Computed values

Compound & Case & Method & Remark & Result \\
\hline
AlN(0001) with 0.75 ML NH$_2$ + 0.25 ML NH$_3$ on the surface Al atoms & methoxo(methyl)bis(methylcyclopentadienyl)hafnium adsorbed, lateral cell area: 1.00 nm² & r²SCAN+rVV10 & the polar slab has an unscreened field & d$_{min}$(H_molecule–N_surface) 2.50 angstrom; total Bader charge of the adsorbed molecule -0.03 e \\
amorphous Si$_3$N$_4$ with 4.3×10¹⁴ cm⁻² NH$_2$ and 4.3×10¹⁴ cm⁻² NH & acetic acid adsorbed, lateral cell area: 1.16 nm² & r²SCAN+rVV10 & one patch of a glass that a learned potential made; the slab has a lower form & d$_{min}$(H_molecule–N_surface) 1.56 angstrom; d$_{min}$(O_molecule–H_surface) 1.89 angstrom; max. Δd/d$_0$ of the molecule's O-H bonds on adsorption 8 %; total Bader charge of the adsorbed molecule -0.10 e \\